Crystal  Symmetry  Case  Method  Separation of the niobium–aluminum neighbours most extended by the load when sheared to 17.5% strain [angstrom]
NbAl3  I4/mmm  D022 structure, in shear on (001) along [110], other stresses relaxed  r²SCAN  3.118